Computed values

formula; symmetry; method; result
Ti5Pd4Cu; Pmmm, #47; r2SCAN meta-GGA; "average partial charge on titanium by Bader partitioning 1.21 e; average partial charge on palladium by Bader partitioning -1.27 e; average partial charge on copper by Bader partitioning -0.94 e"
Y6ZnSb2; P-62m; r²SCAN+rVV10; "modulus of rigidity 38.0 GPa; Young's modulus 95.0 GPa; Poisson coefficient 0.25; mass per unit volume 5.62 g/cm^3; bulk modulus (K) 62.7 GPa; elastic anisotropy index Aᵁ 0.26"
Fr2Cu2Cl5; Imma; r²SCAN+rVV10; "dNN(Cu–Cl) 2.20 Å; dNN(Fr–Cl) 3.39 Å"
Ca8Fe3N8; C2/m, #12; r2SCAN meta-GGA; "Ca 3d partial density of states at the Fermi level per eV per Ca atom 0.088; Fe 3d partial density of states at the Fermi level per eV per Fe atom 0.22; N 2p partial density of states at the Fermi level per eV per N atom 0.094"
(C10H6)(C8H4N2); P-1, #2; r²SCAN+rVV10; average electron effective mass 5.40 m_0
BaFeN3; C2/m; r2SCAN meta-GGA; "elastic modulus c11 90.7 GPa; elastic modulus c12 29.6 GPa; elastic modulus c13 28.5 GPa; elastic modulus c22 43.8 GPa; elastic modulus c23 41.0 GPa; elastic modulus c33 134 GPa"
Nb3VTe6; P6_322, #182; r²SCAN+rVV10; "number of 4d electrons per niobium atom in filled states 4.4; barycentre of the filled part of the Nb 4d band referenced to the Fermi energy -2.56 eV; number of 3d electrons per vanadium atom in filled states 3.9; barycentre of the filled part of the V 3d band referenced to the Fermi energy -2.06 eV; number of 5s electrons per tellurium atom in filled states 1.7; barycentre of the filled part of the Te 5s band referenced to the Fermi energy -11.95 eV"
Sr3FeTiO7; I4mm; r²SCAN+U; "plasma energy ħω_p 1.83 eV; Fermi-surface rms average of vF 5.38 ×10⁵ m/s; resistivity–mean free path product (ρλ) 80.5 ×10⁻¹⁶ Ω m²; smallest principal plasma frequency 0.33 eV; max. plasma freq. 2.23 eV; ρλ along the most favorable axis 54.4 ×10⁻¹⁶ Ω m²"
La3Cu2AgIn3; P-62m, #189; r2SCAN meta-GGA; average interband contribution to Im(ε) in the 800–2500 nm range 37
UCo2; Fd-3m, #227; r2SCAN meta-GGA; formation energy -0.08 eV per atom
NaTi2O2(AsO4); C2/c, #15; r2SCAN meta-GGA; ΔE(VB1–VB2) 0.29 eV
potassium tetrabromoaluminate; Pnna, #52; r²SCAN+rVV10; ΔE(VB1–VB2) 0.00 eV